Computed values

When the reaction Ru(dmbd)(CO)3 → Ru(dmbd)(CO)2* + CO* (Ru(dmbd)(CO)3 = tricarbonyl(2,3-dimethylbutadiene)ruthenium) at a full inhibitor layer of butanethiol (bound by BuSH → C4H9S* + ½ H2; 5.6 per nm²) on bare TiN(100) slab (1.78 nm² cell, gas at 10 Pa) is calculated with transition-state theory on rev-vdW-DF2//r²SCAN+rVV10 (remark: not checked against measurements; from a constrained structure, not a true saddle; its electronic state is in doubt; the final products' energy is unknown; the inhibitors move aside, over an unknown barrier; the reference layer relaxed to a lower form; with estimated vibrations), the log10 of the net rate per site in s⁻¹, ignoring competing reactions (150 °C) is -75.2, the log10 of the net rate per site in s⁻¹, ignoring competing reactions (250 °C) is -61.4 and the log10 of the net rate per site in s⁻¹, ignoring competing reactions (350 °C) is -52.0.
We ran transition-state theory on rev-vdW-DF2//r²SCAN+rVV10 on the reaction [C5H7O2]* + Ru(dmbd)(CO)3 → [C5H7O2]Ru(dmbd)(CO)2* + CO (Ru(dmbd)(CO)3 = tricarbonyl(2,3-dimethylbutadiene)ruthenium) at a full inhibitor layer of acetylacetone (enol) (bound by Hacac → C5H7O2* + ½ H2; 2.7 per nm²) on bare Cu(111) (1.48 nm² cell, gas at 10 Pa) (remark: not checked against measurements; with estimated vibrations) and found that its log10 of the net rate per site in s⁻¹, ignoring competing reactions (150 °C) is -23.3, its log10 of the net rate per site in s⁻¹, ignoring competing reactions (250 °C) is -19.5 and its log10 of the net rate per site in s⁻¹, ignoring competing reactions (350 °C) is -16.9.
When the reaction [C5H13O2Si]* + Ru(EtCp)2 → EtCp* + [C5H13O2Si]Ru(EtCp)* (Ru(EtCp)2 = bis(ethylcyclopentadienyl)ruthenium) at a full inhibitor layer of trimethoxy(propyl)silane (bound by Si(nPr)(OMe)3 → SiC5H13O2* + CH2O* + ½ H2; 2.0 per nm²) on bare Mo(110) surface (1.54 nm² cell, gas at 10 Pa) is calculated with transition-state theory on r²SCAN+rVV10 (remark: not checked against measurements; from a constrained structure, not a true saddle; the final products' energy is unknown; with estimated vibrations), the log10 of the net rate per site in s⁻¹, ignoring competing reactions (150 °C) is -38.2, the log10 of the net rate per site in s⁻¹, ignoring competing reactions (250 °C) is -31.2 and the log10 of the net rate per site in s⁻¹, ignoring competing reactions (350 °C) is -26.4.
We ran transition-state theory on r²SCAN+rVV10 on the reaction Zr(NMe2)4 → C8H23N4Zr* + H* (by C-H scission; Zr(NMe2)4 = tetrakis(dimethylamido)zirconium) at a full inhibitor layer of acetylacetone (enol) (bound by Hacac → C5H7O2* + ½ H2; 2.7 per nm²) on bare W(110) (1.48 nm² cell, gas at 10 Pa) (remark: not checked against measurements; a product has no bond to the surface, and might desorb; an unconfirmed saddle; assumes that the H is carried off; with estimated vibrations) and found that its log10 of the net rate per site in s⁻¹, ignoring competing reactions (150 °C) is -20.6, its log10 of the net rate per site in s⁻¹, ignoring competing reactions (250 °C) is -18.0 and its log10 of the net rate per site in s⁻¹, ignoring competing reactions (350 °C) is -16.2.
We ran transition-state theory on ωB97M-V//r²SCAN+rVV10 on the reaction O-H* + HfCl4 → O-HfCl3* + HCl at a full inhibitor layer of acetic acid (bound by AcOH + OH* → C2H3O2* + H2O; 3.4 per nm²) on amorphous SiO2 surface bearing 4.1 OH groups per nm² (1.45 nm² cell, gas at 10 Pa) (remark: not checked against measurements; one patch of a glass that a learned potential made; the slab has a lower form; with estimated vibrations) and found that its log10 of the net rate per site in s⁻¹, ignoring competing reactions (150 °C) is -1.1, its log10 of the net rate per site in s⁻¹, ignoring competing reactions (250 °C) is 1.4 and its log10 of the net rate per site in s⁻¹, ignoring competing reactions (350 °C) is 1.4.
We ran transition-state theory on r²SCAN+rVV10 on the reaction O-H* + MoCp2H2 → O-MoH2(C5H5)* + CpH (MoCp2H2 = bis(cyclopentadienyl)dihydridomolybdenum) at a full inhibitor layer of acetylacetone (enol) (bound by Hacac + OH* → C5H7O2* + H2O; 3.6 per nm²), less one molecule per cell, on amorphous Al2O3 surface bearing 7.2 OH groups per nm² (1.11 nm² cell, gas at 10 Pa) (remark: not checked against measurements; an unconfirmed saddle; one patch of a glass that a learned potential made; the separated products may be too high; the slab has a lower form; with estimated vibrations) and found that its log10 of the net rate per site in s⁻¹, ignoring competing reactions (150 °C) is -23.7, its log10 of the net rate per site in s⁻¹, ignoring competing reactions (250 °C) is -19.3 and its log10 of the net rate per site in s⁻¹, ignoring competing reactions (350 °C) is -16.2.
We ran transition-state theory on r²SCAN+rVV10 on the reaction H2 → H* + H* on ruthenium (0001) with 100% of its fcc hollows filled by adsorbed H (1.01 nm² cell, gas at 10 Pa) (remark: this method missed its lab check on barriers; assumes that the H is carried off; the product is barely a minimum) and found that its log10 of the net rate per site in s⁻¹, ignoring competing reactions (150 °C) is -5.4, its log10 of the net rate per site in s⁻¹, ignoring competing reactions (250 °C) is -3.8, its log10 of the net rate per site in s⁻¹, ignoring competing reactions (350 °C) is -2.6 and its log10 of the net rate per site in s⁻¹, ignoring competing reactions (450 °C) is -2.1.
We ran transition-state theory on r²SCAN+rVV10 on the reaction MoO2Cl2 → MoO2Cl* + Cl* at a full inhibitor layer of butylphosphonic acid (bound by BuPO3H2 + OH* → PC4H10O3* + H2O; 3.3 per nm²), less one molecule per cell, on amorphous HfO2 with 6.7 OH per nm² (1.19 nm² cell, gas at 10 Pa) (remark: not checked against measurements; one patch of a glass that a learned potential made; the product can fall back, so it assumes a further step that takes 1 s; with estimated vibrations) and found that its log10 of the net rate per site in s⁻¹, ignoring competing reactions (250 °C) is -3.4, its log10 of the net rate per site in s⁻¹, ignoring competing reactions (400 °C) is -5.7 and its log10 of the net rate per site in s⁻¹, ignoring competing reactions (550 °C) is -7.2.
When the reaction Hf(OtBu)4 → Hf(OtBu)3* + OtBu* (Hf(OtBu)4 = tetrakis(tert-butoxo)hafnium) on amorphous TiO2 with 4.1 OH per nm² (1.46 nm² cell, gas at 10 Pa) is calculated with transition-state theory on optB88-vdW//r²SCAN+rVV10 (remark: r2SCAN+rVV10 missed its lab check on sticking probabilities; crowded by its periodic images; one patch of a glass that a learned potential made; the product can fall back, so it assumes a further step that takes 1 s; the product is barely a minimum), the log10 of the net rate per site in s⁻¹, ignoring competing reactions (150 °C) is -2.6, the log10 of the net rate per site in s⁻¹, ignoring competing reactions (250 °C) is -1.9, the log10 of the net rate per site in s⁻¹, ignoring competing reactions (350 °C) is -1.5 and the log10 of the net rate per site in s⁻¹, ignoring competing reactions (450 °C) is -1.5.
When the reaction MoO2Cl2 → MoO2Cl* + Cl* at a full inhibitor layer of acetic acid (bound by AcOH → C2H3O2* + ½ H2; 6.8 per nm²) on bare Co(0001) surface (1.47 nm² cell, gas at 10 Pa) is calculated with transition-state theory on optB88-vdW//r²SCAN+rVV10 (remark: not checked against measurements; from a constrained structure, not a true saddle; the adsorbed precursor is ionized, so this holds only at about one per cell; the product can fall back, so it assumes a further step that takes 1 s; the top may be a constrained point on the way into the layer; with estimated vibrations), the log10 of the net rate per site in s⁻¹, ignoring competing reactions (250 °C) is -13.1, the log10 of the net rate per site in s⁻¹, ignoring competing reactions (400 °C) is -13.1 and the log10 of the net rate per site in s⁻¹, ignoring competing reactions (550 °C) is -13.1.
When the reaction N-H* + Ru(dmpd)2 → N-Ru(dmpd)* + Hdmpd (Ru(dmpd)2 = bis(2,4-dimethylpentadienyl)ruthenium) on a-Si3N4 with an areal density of 4.3 per nm² for NH2 and 4.3 per nm² for NH (1.16 nm² cell, gas at 10 Pa) is calculated with transition-state theory on HSE06-D3(BJ)//r²SCAN+rVV10 (remark: r2SCAN+rVV10 missed its lab check on sticking probabilities; its edge-sharing tetrahedra may be unusually reactive; one patch of a glass that a learned potential made; the slab has a lower form), the log10 of the net rate per site in s⁻¹, ignoring competing reactions (150 °C) is -7.0, the log10 of the net rate per site in s⁻¹, ignoring competing reactions (250 °C) is -4.9, the log10 of the net rate per site in s⁻¹, ignoring competing reactions (350 °C) is -4.2 and the log10 of the net rate per site in s⁻¹, ignoring competing reactions (450 °C) is -3.8.
We ran transition-state theory on r²SCAN+rVV10 on the reaction O-H* + HfCpCl3 → O-HfCl3* + CpH (HfCpCl3 = trichloro(cyclopentadienyl)hafnium) on amorphous Ta2O5 surface bearing 4.7 OH groups per nm² (1.27 nm² cell, gas at 10 Pa) (remark: this method missed its lab check on sticking probabilities; includes a surface proton's move; one patch of a glass that a learned potential made; other bonds change too; the slab has a lower form; with estimated vibrations) and found that its log10 of the net rate per site in s⁻¹, ignoring competing reactions (150 °C) is -2.9, its log10 of the net rate per site in s⁻¹, ignoring competing reactions (250 °C) is 0.0, its log10 of the net rate per site in s⁻¹, ignoring competing reactions (350 °C) is 2.0 and its log10 of the net rate per site in s⁻¹, ignoring competing reactions (450 °C) is 2.1.
We ran transition-state theory on ωB97M-V//r²SCAN+rVV10 on the reaction C4H10O3P* + H2O → BuPO3H2 + OH* at a full inhibitor layer of butylphosphonic acid (bound by BuPO3H2 + OH* → PC4H10O3* + H2O; 4.5 per nm²) on hydroxylated m-ZrO2(-111) surface (4.5 bridging OH/nm²) (1.33 nm² cell, gas at 10 Pa) (remark: r2SCAN+rVV10 missed its lab check on layers' densities and losses; a higher saddle may lie on the way; other bonds change too; the reference surface relaxed to a lower form) and found that its log10 of the net rate per site in s⁻¹, ignoring competing reactions (150 °C) is -14.8, its log10 of the net rate per site in s⁻¹, ignoring competing reactions (250 °C) is -10.1, its log10 of the net rate per site in s⁻¹, ignoring competing reactions (350 °C) is -6.9 and its log10 of the net rate per site in s⁻¹, ignoring competing reactions (450 °C) is -4.6.
We ran transition-state theory on ωB97M-V//r²SCAN+rVV10 on the reaction Si(nPr)(OMe)3 → Si(nPr)(OMe)2* + OMe* (Si(nPr)(OMe)3 = trimethoxy(propyl)silane) on a-MoO3 surface (4.1 OH nm⁻²) representing the native oxide of molybdenum (1.46 nm² cell, gas at 10 Pa) (remark: r2SCAN+rVV10 missed its lab check on sticking probabilities; from a constrained structure, not a true saddle; one patch of a glass that a learned potential made; the product can fall back, so it assumes a further step that takes 1 s; with estimated vibrations) and found that its log10 of the net rate per site in s⁻¹, ignoring competing reactions (150 °C) is -2.6, its log10 of the net rate per site in s⁻¹, ignoring competing reactions (250 °C) is -5.0, its log10 of the net rate per site in s⁻¹, ignoring competing reactions (350 °C) is -6.8 and its log10 of the net rate per site in s⁻¹, ignoring competing reactions (450 °C) is -8.1.